Simulation summary

With vdW-DF3-opt1, we obtain for ScLa2Ga3 (P4/mmm) a DOS within ~0.2 eV of E_F of 0.601 states/eV per atom.
Calculations on AlB2-type BaGa2 with DFT (r2SCAN) yield a DOS within ~0.2 eV of E_F of 0.559 states/eV per atom and an average electron speed at the Fermi level of 3.373 10⁵ m/s.
Calculations on Y2Sc2Sn2N (I4/mmm) with r2SCAN+SOC yield a DOS within ~0.2 eV of E_F of 0.886 states/eV per atom.
With DFT-PBEsol, we obtain for the Zr-In-Ga compound ZrInGa2 (I-4m2) (in the ZrInAl2 lattice) a DOS within ~0.2 eV of E_F of 0.310 states/eV per atom, an average electron speed at the Fermi level of 6.872 10⁵ m/s, an isotropically averaged Drude plasma energy of 4.812 eV, a Drude plasma frequency for light polarized in the basal plane of 4.939 eV, a Drude ħω_p (c-axis component) of 4.547 eV and a ρ_0λ averaged over transport directions of 16.23 10⁻¹⁶ Ω m².
Calculations on PbVO2H (P4/mmm) with DFT (r2SCAN) (remark: not the ground state) yield a DOS within ~0.2 eV of E_F of 0.363 states/eV per atom, a spin polarization near the Fermi level of 97.71 % and a maximum spin magnetic moment on a single atom of 1.522 Bohr magnetons.
Calculations on Rb2MnI5Br (I4mm) with HSE03 yield a DOS within ~0.2 eV of E_F of 0.237 states/eV per atom, a spin polarization near the Fermi level of 58.16 % and a maximum spin magnetic moment on a single atom of 3.983 Bohr magnetons.
Calculations on the Ti-Cu-Zn compound TiCuZn (P6_3/mmc) with TM yield a DOS within ~0.2 eV of E_F of 0.643 states/eV per atom.
With r2SCAN+SOC, we obtain for VMoP2 (Pmc21) a DOS within ~0.2 eV of E_F of 0.590 states/eV per atom.